First-principles data

Calculations on Ti substituting for Sc in ScZn2 [P-62m] (1 in 9) with HSE06 hybrid DFT yield a density of states within about 0.4 eV of the Fermi level of 0.377 states/eV per atom. Calculations on a 2D form of titanium molybdenum selenide (TiMoSe4) with DFT (PBEsol) yield a work function of 5.61 eV. Calculations on Al substituting for In in Hf2Pd3In [P-3m1] (1 in 6) with r2SCAN meta-GGA yield a lattice constant a of 4.609 Å, a lattice constant c of 11.54 Å, a mean distance from the doped site to its 14 nearest neighbours of 2.951 Å and a change in volume per atom of -1.198 %. With DFT (PBEsol), we obtain for a tin-for-gold substitution in L12-ordered Au3Cu (1 in 24) a substitution energy of -0.05 eV. Calculations on a (100)-oriented surface of Cs2TcBr4I2 [#139] (15.5 Å film) with r²SCAN+SOC yield a work function of 5.53 eV. Calculations on a niobium-for-lead substitution in rock-salt PbTe (1 in 16) with PBEsol+DMFT yield a largest lasting moment of a d shell in the paramagnet of 2.903 μB and a largest instantaneous moment of a d shell of 3.115 μB. Calculations on titanium silicide (TiSi2) [#153] with mBEEF yield a density of states within about 0.4 eV of the Fermi level of 0.389 states/eV per atom. With DFT (PBEsol), we obtain for Cd substituting for Al in Pt2Al [Pnma] (1 in 8) a density of states within about 0.4 eV of the Fermi level of 0.389 states/eV per atom. Calculations on SiSn [P2/m] with HSE06 hybrid DFT yield a density of states within about 0.4 eV of the Fermi level of 0.084 states/eV per atom. Calculations on a titanium-for-scandium substitution in scandium iridium boride (Sc2Ir6B) [#225] (1 in 8) with r2SCAN meta-GGA yield a lattice constant a of 7.996 Å, a mean distance from the doped site to its 12 nearest neighbours of 2.789 Å and a change in volume per atom of -0.559 %. With MS-PBEl, we obtain for a neutral nitrogen interstitial defect in Mg2Rh intermetallic [#63] (36-atom cell) a density of states within about 0.4 eV of the Fermi level of 0.294 states/eV per atom. With r2SCAN meta-GGA, we obtain for a neutral helium interstitial defect in La8SiBi5 [#82] (28-atom cell, from the pure elements) a defect formation energy of 0.93 eV. Calculations on Zn2SeTe [#1] with r2SCAN meta-GGA yield a lattice constant a of 4.172 Å, a lattice constant b of 7.208 Å and a lattice constant c of 7.211 Å. With SevenNet-0 (machine-learned potential), we obtain for a carbon-for-nitrogen substitution in Zr4BN2 [#63] (1 in 12) a substitution energy of 1.67 eV. With TASK, we obtain for a (100)-oriented surface of RhPtNi2 intermetallic [#119] (5.5 Å film) a work function of 4.54 eV. Calculations on a (100)-oriented surface of cobalt germanide (Co7Ge3) [#12] (12.0 Å film) with DFT (PBEsol) yield a density of states within about 0.2 eV of the Fermi level of 1.017 states/eV per atom, a spin polarisation near the Fermi level of -41.83 % and a largest spin moment on one atom of 1.553 μB.